| formula | space group | method | result |
|---|---|---|---|
| Ba6As2IBr3 | C2/m | r2SCAN+rVV10 | Drude plasma energy ħΩ_p 2.72 eV; vF,rms 5.49 ×10⁵ m/s; λ × ρ0 38.6 ×10⁻¹⁶ Ω m²; min. plasma freq. 2.57 eV; ωp,max 2.86 eV; resistivity–mean free path product along the best axis 35.9 ×10⁻¹⁶ Ω m² |
| MgFe3O(PO4)3 | No. 11 | r2SCAN+U | me* along b 1.2 mₑ |
| C4H8Cl2CuN2O4 | No. 15 | r2SCAN+rVV10 | minimum hydrogen–oxygen bond distance d_min 0.98 Å; minimum hydrogen–carbon bond distance d_min 1.08 Å; minimum nitrogen–oxygen bond distance d_min 1.30 Å; minimum copper–oxygen bond distance d_min 1.95 Å; minimum copper–chlorine bond distance d_min 2.26 Å |
| CsCuAlF6 | No. 62 | r2SCAN+U | minimum aluminum–fluorine bond distance d_min 1.79 Å; minimum copper–fluorine bond distance d_min 1.90 Å; minimum cesium–fluorine bond distance d_min 3.06 Å |
| Ba2Cu5Zn5 | No. 47 | DFT-r2SCAN | V/N 18.2 Å3/atom |
| SrBiNbO6 | No. 163 | r2SCAN shifted to the HSE06 gap | direct absorption edge (α = 1 μm⁻¹) 3.18 eV; calculated energy difference ΔE (absorption onset minus band gap) 0.18 eV; direct absorption edge (α = 10 μm⁻¹) 3.76 eV; optical absorption coefficient for vertical transitions at a wavelength of 589 nm 0.00 per μm; limiting efficiency of a 0.5-micrometre-thick solar cell based on the direct absorption spectrum 2.7 % |
| K2Mn3O7 | P-1 | r2SCAN+U | V/N 13.0 Å3/atom |
| Y8AsP3Te4 | No. 166 | r2SCAN+rVV10 | formation energy per atom -1.81 eV atom⁻¹ |
| Y3Mg2Au3Cd | No. 38 | DFT-r2SCAN | Bader partial charge averaged over Y sites 1.69 e; Bader partial charge averaged over Mg sites 1.43 e; Bader partial charge averaged over Au sites -2.51 e; Bader partial charge averaged over Cd sites -0.42 e |
| Na4AgPd3O8 | No. 12 | DFT-r2SCAN | net spin moment 0.00 μB/atom |
| MgCd4O5 | No. 139 | DFT-r2SCAN | V/N 12.4 Å3/atom |
| Cu5AgAl6 | No. 10 | DFT-r2SCAN | average Bader volume per Cu atom 16.6 Å³; average Bader volume per Ag atom 21.2 Å³; average Bader volume per Al atom 9.8 Å³ |
| Hf6RhSb2 | No. 189 | DFT-r2SCAN | width of the hyperbolic region 0.00 eV; absorptive part ε2 of the interband dielectric function averaged from 800 to 2500 nm 30 |
| CaBe2(PO4)2 | No. 14 | DFT-HSE06 | calculated smallest valence-to-conduction band separation at the same k-point 7.87 eV; calculated band gap with SOC 7.87 eV |
| CH5FO4PSc | P212121 | r2SCAN+rVV10 | formation energy per atom -1.83 eV atom⁻¹ |
| SbS2 | No. 12 | GW (G0W0 from r2SCAN) | calculated band gap Eg 1.73 eV |